Calculated properties

La2Rh2Au [Cmmm], (110) surface, 11.4 Å film by r2SCAN meta-GGA -> vacuum work function 2.56 eV
FeNi3 (100) [P4/nmm, No. 129], 6.1 Å thick film by r2SCAN meta-GGA -> vacuum work function 4.31 eV
PdIrSi2 (010) [Pmc21, No. 26], 6.1 Å thick film by MVS (remark: doubtful) -> vacuum work function 4.27 eV
GaCuZr (010) [Pnma, No. 62], 6.2 Å thick film by r2SCAN meta-GGA -> vacuum work function 4.39 eV
HfPtAl [P-62m], (10-10) surface, 18.4 Å film by r2SCAN meta-GGA -> vacuum work function 4.06 eV
PdAgZn2 [P4/mmm], (110) surface, 6.0 Å film by DFT (PBEsol) -> vacuum work function 4.54 eV
MoSi2-type Ti2Pd [I4/mmm], (101) surface, 5.9 Å film by r2SCAN meta-GGA -> vacuum work function 3.49 eV
Cu2MnMgS4 (100) [I-42m, No. 121], 13.3 Å thick film by DFT-LDA -> vacuum work function 5.34 eV